* TaWS2Se2 [P3m1], neutral S vacancy (next to 3 Ta), 24-atom supercell: PBE+D3(BJ) average outward breathing displacement of the defect's nearest neighbours -0.083 Å, maximum atomic displacement in the host lattice 0.108 Å
* Pb2ZrTiO6 [Amm2], (010) surface, 8.0 Å film: DFT-LDA (remark: doubtful: it includes the strain energy of another functional's geometry) surface energy γ 1.1 J/m²
* SrCuMnAs2 [I-4m2], (100) facet, slab thickness = 8.1 Å: GGA-PBEsol net spin moment 0.8 μ_B/atom
* KPbP [Imma]: DFT-LDA heat of formation -0.2 eV per atom
* In2AlAs3 [I-4m2], (100) surface, 6.3 Å film: GGA-PBEsol calculated band-gap energy 0.2 eV
* TiNb3C2N2 [P-6m2], (11-20) surface, 7.6 Å film: WC (remark: doubtful: it includes the strain energy of another functional's geometry) surface energy γ 3.3 J/m²
* TiAl [C2/m], Mg on the Ti site, 1 out of 18: r2SCAN+rVV10 (remark: doubtful: it includes the strain energy of another functional's geometry) energy of substitution 1.0 eV
* rutile GeO2 [P42/mnm], (001) surface, 8.7 Å film: GGA-PBE conduction band minimum below the vacuum level 6.6 eV
* AuInTe2 [P3m1], (11-20) facet, slab thickness = 9.3 Å: DFT-LDA conduction band minimum below the vacuum level 4.3 eV
* ordered SrHf0.5Zr0.5O3 [P4/mmm]: GGA-PBE volume per atom 14 A^3/atom
* NiCu, (11-20)-oriented film, slab thickness ca. 7 Å, Miller indices {110} in the underlying cubic lattice, Ag substitution at the outermost Cu positions: GGA-PBEsol electronic density of states near the Fermi level (within about 0.2 eV) 1.071 states/eV per atom, spin polarization near the Fermi level -56.97 %, largest single-site spin moment (m_max) 0.493 Bohr magnetons
* YSc4N5 [I4/m]: PET-MAD-S 1.6 (machine-learned potential) volume per atom 12 A^3/atom
* Ba2CoMnO5 [P4/mmm]: GGA-PBE net spin moment 0.7 μ_B/atom
* ZrSnS4, sheet: RPBE calculated band-gap energy 0.3 eV
* ordered Ge0.5Si0.5O2 [Cmmm], (100) facet, slab thickness = 9.2 Å: HSE06@PBE calculated direct band gap 4.234 eV
* Sn2AsPCl2 [Pm], sheet, 2 layers: DFT-LDA calculated direct band gap 0.235 eV
* SnGe2SeTe2 [Cm]: PW91 hole effective mass (harmonic mean over directions) 0.279 m0
* TiPdGe [P-62m], (10-10) facet, slab thickness = 9.5 Å: vdW-DF-cx work function φ 4.3 eV
* Ir, (111)-oriented film, roughly 11 Å in thickness, outermost Ir sites occupied by Rh: vdW-DF work function φ 5.0 eV
* Nb8CN7 [P-3m1]: GGA-PBE a-axis lattice constant 5.995 Å, c 5.534 Å
* MgGeAs2 [I-42d], (110) surface, 8.4 Å film: r²SCAN VBM depth below vacuum 5.4 eV
* hcp Pb, (0001) facet, slab thickness = 14.6 Å: GGA-PBE (remark: doubtful: it includes the strain energy of another functional's geometry) surface energy γ 0.4 J/m²; vs experimental value: Pb (fcc, Fm-3m): mean surface energy = 0.56 J/m²
* HgSbSe2S, 2D slab: GGA-PBE (remark: doubtful) VBM depth below vacuum 5.6 eV
* CuNi3Zn4 [I4/mmm], Ag on the Ni site (next to 4 Ni and 8 Zn), doped with 16.7% silver and biaxially strained by +1.6% in the (001) plane: GGA-PBEsol (remark: doubtful) c 6.796 Å